First-principles data

Calculations on Ni4MgGe in P-6m2, no. 187 with DFT (PBEsol) yield a density of 7.823 g cm⁻³, an average nearest-neighbor distance of 2.375 Å, a lattice parameter a of 4.046 Å, a c-axis lattice parameter of 4.968 Å and a mean distance d_avg of the 11 nearest atoms from the Mg site of 2.535 Å. With DFT (PBEsol), we obtain for ordered Y3In0.5Ga0.5C in Fm-3m, no. 225 a density of 5.446 g cm⁻³, an average nearest-neighbor distance of 2.618 Å, a lattice parameter a of 9.672 Å and a mean distance d_avg of the 12 nearest atoms from the In site of 3.420 Å. Calculations on NaCl-type barium oxide with DFT (LDA) yield a density of 6.182 g cm⁻³, an average nearest-neighbor distance of 2.741 Å, a lattice parameter a of 5.482 Å and a mean distance d_avg of the 6 nearest atoms from the O site of 2.741 Å. In the lab, it shows a density of 6.09 g/cm³ (halite, calculated from molar volume) and a = 5.52 Å (sodium chloride structure, 298 K). With DFT (PBEsol), we obtain for ScInO3 in P6_3/mmc, no. 194 a density of 5.359 g cm⁻³, an average nearest-neighbor distance of 2.107 Å, a lattice parameter a of 3.486 Å, a c-axis lattice parameter of 12.24 Å and a mean distance d_avg of the 5 nearest atoms from the In site of 2.068 Å. Calculations on ordered In0.5Ga0.5Sb0.5As0.5 in Cm, no. 8 with DFT (PBEsol) yield a density of 5.560 g cm⁻³, an average nearest-neighbor distance of 2.578 Å, a lattice parameter a of 22.45 Å, a lattice constant b of 4.315 Å, a c-axis lattice parameter of 7.478 Å and a lattice angle β of the conventional cell of 109.5 deg. With PBE+D3(BJ), we obtain for TiMo3Se4Te4 in P3m1, no. 156 a density of 7.294 g cm⁻³, an average nearest-neighbor distance of 2.612 Å, a lattice parameter a of 3.408 Å, a c-axis lattice parameter of 26.30 Å and a mean distance d_avg of the 6 nearest atoms from the Ti site of 2.642 Å. Calculations on ordered CdS0.5Se0.5 in Cm, no. 8 with DFT (PBEsol) yield a density of 5.265 g cm⁻³, an average nearest-neighbor distance of 2.557 Å, a lattice parameter a of 15.56 Å, a lattice constant b of 4.218 Å, a c-axis lattice parameter of 7.306 Å and a lattice angle β of the conventional cell of 117.9 deg. With DFT (PBEsol), we obtain for Ba3PSb in Pmm2, no. 25 a density of 4.060 g cm⁻³, an average nearest-neighbor distance of 3.235 Å, a lattice parameter a of 5.008 Å, a lattice constant b of 5.914 Å, a c-axis lattice parameter of 7.799 Å and an average distance from the Ba site to its first coordination shell of 3.553 Å.